Formula	Space group	Theory	Strongest infrared line [cm-1]	Strongest infrared line's intensity [km/mol]	Total infrared intensity [km/mol]	Highest polar longitudinal frequency [cm-1]
orthorhombic BiSbSe3	Pnma	r²SCAN+rVV10 and r²SCAN	78	921	2392	222
Sr2CuO2Cl	R-3m	r2SCAN meta-GGA	356	863	1794	694
BaZn2F6	P-31m, No. 162	r2SCAN meta-GGA	318	659	1916	453
AgInSiSe4	I-4, No. 82	r²SCAN+rVV10 and r²SCAN	398	718	1594	433
Cs2AgNbS4	Fddd	r²SCAN+rVV10 and r²SCAN	414	495	1233	440
Nd3CuSnS7	P63, No. 173	r2SCAN meta-GGA	225	1557	4827	394
YGaO3	C2/c, No. 15	r2SCAN meta-GGA	339	687	3622	753
BaAg2SiSe4	I222, No. 23	r²SCAN+rVV10 and r²SCAN	402	413	1567	429
C2H4N8O2Zn	C2/c, No. 15	r²SCAN+rVV10 and r²SCAN	3450	2835	10294	3498
O3-potassium chromite	-	r²SCAN+U and HSE06	427	1867	2320	646
Rb4CuSi2O7	P-1, No. 2	r²SCAN and HSE06	995	1436	6252	1063
Sc3CrS6	R-3, No. 148	r²SCAN and HSE06	281	1696	7546	409
PbZr3O4F6	Fm-3m, No. 225	r2SCAN meta-GGA	374	6485	9650	644
half-Heusler ScPdSb	F-43m	r2SCAN meta-GGA	213	430	500	230
Ca5Al2Si3O14	C2/c, No. 15	r2SCAN meta-GGA	476	2081	19386	1139
SrMnSbF	P4/nmm, No. 129	PBEsol+U	206	360	1099	328
CrVMoO7	P-1, No. 2	r²SCAN+U and HSE06	798	3170	11620	1041
Na2BaCoV2O8	P-3, No. 147	r²SCAN+U and HSE06	803	4905	8917	953
Zn2MnTa2O8	C2/c, No. 15	r²SCAN+U and HSE06	301	1293	11747	847
ScInS2	R-3m, No. 166	r2SCAN meta-GGA	219	1984	3126	363
TlC3H2Se	P-1, No. 2	r2SCAN meta-GGA	1015	91.4	588	3170
Cs3Ho2Br9	R-3c, No. 167	r²SCAN+rVV10 and r²SCAN	189	338	1026	210
MnGe2F6	P21/c	r²SCAN+U and HSE06	429	628	2635	578
magnesium chromite (MgCr2O4)	Cmcm, No. 63	r²SCAN+U and HSE06	452	1966	5674	754
Ba2CaB6O12	R-3c	r2SCAN meta-GGA	1247	5910	16294	1521
Li3AuS2	Ibam	r2SCAN meta-GGA	331	670	2272	428
Ag2CdSiTeS3	Cm, No. 8	r2SCAN meta-GGA	463	666	2461	523
copper selenate (CuSeO4)	P21/m, No. 11	r²SCAN and HSE06	697	696	2988	955
Ca2TaVO6	P-1, No. 2	r²SCAN+U and HSE06	589	980	12049	779
Li2Cu2TeO6	C2/m, No. 12	r²SCAN and HSE06	440	1667	6024	731
double perovskite Ca2FeSbO6	-	r²SCAN+U and HSE06	617	848	9071	742
Ba2BiSbO6	C2/m, No. 12	r2SCAN meta-GGA	504	1616	10735	650